Calculated properties

Crystal & Symmetry & Case & Method & Remark & Result \\
\hline
monoclinic (P21/c) HfO2 with Si on 6.25% of the cation sites & - & clamped to the polar phase's (001) plane at +3% biaxial strain, in its own lowest orientation, one quasi-random Hf30Si2O64 cell & r2SCAN+rVV10 & not checked against measurements & min(a_pc, b_pc, c_pc) 5.060 Å; median of the three pseudocubic lattice parameters 5.137 Å; largest pseudocubic lattice parameter 5.428 Å \\
SiO₂ etching in water (cluster Si(OSiH₃)₂F-OSiH₃, Si-O bond broken by 2 HF) & - & 3 further explicit waters, etchant at 1 mol/L, its parts already together, associative path & ωB97M-V/SMD//B3LYP-D4 & this method missed its lab check & relative Gibbs energy of the pre-reactive complex (25 °C, separated reactants as zero) 34.7 kJ/mol; first transition-state free energy with respect to infinitely separated reactants (silicon–fluorine bond formation and hydrogen transfer, 25 °C) 57.7 kJ/mol; Gibbs free energy of the first intermediate (adduct) relative to the separated reactants at 25 °C 35.5 kJ/mol; ΔG(separated reactants → TS2) at 25 °C with 2 H transfers in TS2 48.4 kJ/mol; Gibbs energy ΔG of the 2nd intermediate (addition complex) relative to the infinitely separated reactants at 25 °C 46.0 kJ/mol; free energy at 25 °C of the third activated complex (cleavage of the Si-O bond) with the separated reactants taken as zero 55.5 kJ/mol \\
MgO & Fm3̄m & interstitial Li atom, charge +1, no free-carrier scattering, 1e20 defects/cm³ & PBEsol (partly with r2SCAN force constants) + T-matrix and Boltzmann transport & the same calculation in r2SCAN missed its lab check on dopants that give free carriers; the defect's scattering is probably a little low & lattice thermal conductivity reduction at 300 K 23 %; extra thermal resistivity at T = 300 K 5.4 m K/kW \\
solid Mo(C5H12N2S)(CO)5 (C5H12N2S has SMILES CN(C)C(=S)N(C)C) & - & molecular crystal, space group P21/c, 4 formula units per primitive cell & rev-vdW-DF2 & this method missed its lab check on differences between like compounds; probably too high, as the crystal has no thermal expansion or disorder & solid-to-vapor entropy change at 1 bar and 298 K 258 J/(mol K) \\
cyclo[C(C(C)(CH))CCC(CH3)(O)CHCH] adsorbed on Ru(10-11) & - & - & optB88-vdW//rev-vdW-DF2 & the same calculation in rev-vdW-DF2 missed its lab check & formation energy taking CH₄(g), H₂O(g) and H₂(g) as reference states 9.74 eV \\
rutile-phase TiO₂ doped substitutionally with 1 Be in place of Ti and interstitially with 2 H per 16 formula units & - & lowest arrangement found, stress-free, space group P1, the ideal rutile cell's axes a ≤ b, single domain at 0 K and fixed strain & PBEsol & the same calculation in r2SCAN+rVV10 missed its lab check; the rutile cell is partly reconstructed; the rutile cell can't hold a distortion that may lower it; the cell is polar, so this may be a frozen ferroelectric's response; undoped rutile TiO2 comes out much too soft & mean static relative permittivity 174; static relative permittivity along the a axis 104; static permittivity in the b direction 114; static permittivity ε_c 303 \\
the gas-phase dissociative electron attachment e⁻ + TiCl2(NH2) → TiCl(NH2) + Cl⁻ & - & - & PBE0-D3(BJ)//ωB97X-D3(BJ) & not checked against measurements & minimum energy thermochemically required for the reaction at 0 K 1.28 eV \\
Al₃Hf & I4/mmm & substitutional C on the Al site, the 2b Al site, D022 structure & r2SCAN + defect scattering theory & not checked against measurements & orientationally averaged specific residual resistivity (dilute limit) 29.7 μΩ cm per at.%; residual resistivity increase per at.% of defects along [100], dilute limit 30.6 μΩ cm per at.%; residual resistivity increase per at.% of defects along [001], dilute limit 28.1 μΩ cm per at.% \\